Calculated properties

Formula & Space group & Case & Functional & Hole mass (harmonic mean over directions) [m_e] & Energy relative to the unstrained cell [meV/atom] & Mean in-plane stress, positive in tension [GPa] \\
\hline
In$_4$Al$_3$P$_3$As$_4$ & R3m, #160 & under biaxial strain of +0.5% in the (0001) plane & PBEsol & 0.142 & 0.520 & 0.693 \\